Calculated properties

W substituting for Ti at the (131) twin boundary in C54 TiSi2 (one solute atom per 0.73 nm², with a the shortest axis and c the longest) was studied in GGA-PBEsol (remark: not checked against measurements), where its lowest segregation energy, referenced to a substitutional site in bulk TiSi2 (negative values favour segregation) equals 0.10 eV.
Within r2SCAN meta-GGA, Cl substituting for Si at the metastable form of the coincidence interface of C54 TiSi2(001) with N-terminated wurtzite AlN(000-1) (substituting on the most compressed Si site, one solute atom per 0.79 nm², matched at 4:9 surface cells, rotated by 0.1°, AlN strained by 2.5% and 1.9%, with a the shortest axis and c the longest) (remark: not checked against measurements; an idealized interface, with no sites tried inside the AlN; the clean interface may be only metastable) is found to have a segregation energy from substitutional solution in the TiSi2 bulk (negative when the solute is bound) of -0.16 eV.
Within r2SCAN meta-GGA, the Ti_Si substitutional defect at the coherent heterointerface of C54 TiSi2(001) and α-quartz SiO2(0001) (O-terminated) (substituting for Si 1.0 Å from the interface plane, towards the SiO2, one antisite atom per 0.59 nm², matched at 1:1 surface cells, rotated by 0.1°, SiO2 strained by -2.9% and -3.4%, with a the shortest axis and c the longest) (remark: not checked against measurements; an idealized interface, with no sites tried inside the SiO2; the antisite atom relaxes over 1 Å off that site) is found to have a segregation energy from substitutional solution in the TiSi2 bulk (negative when the solute is bound) of -2.35 eV.
S substituting for Si at the coincidence interface of C54 TiSi2(001) with Ti-terminated TiN(111) (one solute per 1.38 nm² of interface, 7:19 surface-cell match, rotation angle 4.2°, TiN under -3.1% and -3.6% in-plane strain, a shortest, c longest) was studied in RPBE (remark: not checked against measurements; an idealized interface, with no sites tried inside the TiN; the host has moments that may be an artifact; the interface was relaxed in a higher electronic state), where its lowest segregation energy, referenced to a substitutional site in bulk TiSi2 (negative values favour segregation) equals -1.19 eV.
Within RPBE, S substituting for Si at the coincidence interface of C54 TiSi2(001) with Ta-terminated WC-type TaN(0001) (one solute per 1.38 nm² of interface, 7:19 surface-cell match, rotation angle 4.2°, TaN under -1.2% and -1.8% in-plane strain, a shortest, c longest) (remark: not checked against measurements; an idealized interface, with no sites tried inside the TaN) is found to have a lowest segregation energy, referenced to a substitutional site in bulk TiSi2 (negative values favour segregation) of -1.23 eV.
Within r2SCAN meta-GGA, Cl substituting for Si at the coincidence interface of C54 TiSi2(001) with Si-terminated 3C-SiC(111) (one solute per 0.59 nm² of interface, 3:7 surface-cell match, rotation angle 10.7°, SiC under 1.6% and 1% in-plane strain, a shortest, c longest) (remark: not checked against measurements; an idealized interface, with no sites tried inside the SiC) is found to have a lowest segregation energy, referenced to a substitutional site in bulk TiSi2 (negative values favour segregation) of -1.23 eV.
S substituting for Si at the coincidence interface of C54 TiSi2(001) with bcc Ta(110) (substituting for Si 0.6 Å from the interface plane, one solute atom per 1.18 nm², matched at 6:15 surface cells, rotated by 10.7°, Ta strained by 1.6% and 0.2%, with a the shortest axis and c the longest) was studied in r2SCAN meta-GGA (remark: not checked against measurements; an idealized interface, with no sites tried inside the Ta), where its segregation energy from substitutional solution in the TiSi2 bulk (negative when the solute is bound) equals -0.60 eV.